Crystal  Case  Functional  Average distance between the defect Li atom and 2 neighboring N atoms [Å]
hexagonal gallium nitride  Fe-Li pair (Fe_Ga–Liᵢ), charge 0, Cs symmetry  RPBE at r2SCAN's lattice  1.883